With r²SCAN, we obtain for the 193Ir nuclear gamma resonance (NGR) spectrum of Sc₄IrPd₂Sn (#166) an isomer shift against Ir metal (Ir) of 2.28 mm/s.